[RPBE//r2SCAN+rVV10] α-AlF3(01-12) at the hexacoordinated surface site, reaction Al* + 3 F* + 3 SiCl4(g) → Al vacancy + AlCl3(g) + 3 SiFCl3(g) at a top Al atom (originally bonded to 6 F), 1.92 nm² supercell (remark: r2SCAN+rVV10 missed its lab check on which materials etch): energy of the overall reaction per atom removed = 2.55 eV